Computed values

Compound & Case & Theory & Remark & Result \\
\hline
homogeneous gas reaction in which Rh(CH$_{2}$CHCH$_{2}$)(CO)$_{2}$ oxidatively adds H$_{2}$ to afford RhH$_{2}$(CH$_{2}$CHCH$_{2}$)(CO)$_{2}$ & - & r2SCAN-D4//ωB97X-D3(BJ) & the same calculation in ωB97M-V missed its lab check on activation energies & transition-state enthalpy at 298 K (relative to the separated reactants, singlet path, step 1 of 2) 33.8 kJ/mol \\
H-terminated Si(001)-(2×1) & neutral Bi atom on Si's site, 2.36 nm² supercell & HSE06-D3(BJ)//r2SCAN+rVV10 & its electronic state is in doubt; its k-points omit Γ, so the gap may be too wide & calculated gap of the thin slab with its surface states (with Bi in the ninth atomic layer) 0.14 eV; highest occupied level of the slab (with Bi in the ninth atomic layer, relative to vacuum) -3.69 eV; lowest unoccupied level of the slab (with Bi in the ninth atomic layer, relative to vacuum) -3.55 eV \\
amorphous form of InGaZnO$_{4}$ & O atom (bonded to 2 In and 1 Ga; 3.04 Å from the defect) at an O vacancy (charge +2; the missing O was bonded to 2 In and 1 Zn; nearest metals In at 2.2 Å, Ga at 2.4 Å, Zn at 2.7 Å, Ga at 3.0 Å and In at 3.0 Å) & LAK on r2SCAN geometries & such values missed their lab check; a learned potential made the glass & quadrupole coupling C_Q of ¹⁷O 5.47 MHz \\
Zn(C$_{2}$H$_{5}$)$_{2}$ adsorbed on the Mo (110) facet & - & RPBE//rev-vdW-DF2 & the same calculation in rev-vdW-DF2 missed its lab check on binding energies; some starts fell apart, so it may be short-lived & harmonic free energy of adsorption at 10 Pa (200 °C) 0.79 eV; harmonic free energy of adsorption at 10 Pa (300 °C) 1.04 eV; harmonic free energy of adsorption at 10 Pa (400 °C) 1.29 eV \\
amorphous mixed oxide of indium, gallium and zinc in the atomic proportions 3:1:1 & O atom (bonded to 3 In and 1 Ga; 3.86 Å from the defect) at an O vacancy holding two H (charge +2; as one H on metal and a hydroxyl; the missing O was bonded to 3 In; nearest metals In at 1.8 Å, In at 2.5 Å, In at 2.7 Å, Zn at 3.3 Å and In at 3.5 Å) & HSE06 on r2SCAN geometries & such values missed their lab check; a learned potential made the glass & quadrupole coupling C_Q of ¹⁷O 2.32 MHz \\
gaseous ZrHF & name: fluorohydridozirconium & ωB97M-V//ωB97X-D3(BJ) & the singlet is spin-contaminated, so the true gap is probably about twice this & electronic energy of the singlet relative to the triplet 0.13 eV \\
substrate-free ZrO$_{2}$ film 5 cation layers thick, cut parallel to the (101) plane of the tetragonal P42/nmc crystal & top and bottom surfaces each with 5 H$_{2}$O added per 45 Å², Miller indices of the 3.6 × 3.6 × 5.2 Å cell & r2SCAN+rVV10 & not checked against measurements; some molecules are loosely bound and turn easily; sensitive to the arrangement of H; the k-mesh can miss a band edge & electron affinity (from the bulk band edge, face with the higher vacuum level) 2.00 eV; electron affinity (from the bulk band edge, face with the lower vacuum level) 0.79 eV \\
rock salt Al0.75Sc0.25N with Mg on 18.8% of the cation sites and compensating vacancies on 6.25% of the N sites & stress-free, one quasi-random Al27Sc12Mg9N45 cell & r2SCAN+rVV10 & - & mean Bader charge of Al 2.51 e; mean Bader charge of Sc 1.88 e; mean Bader charge of Mg 1.69 e; mean Bader charge of N -2.35 e \\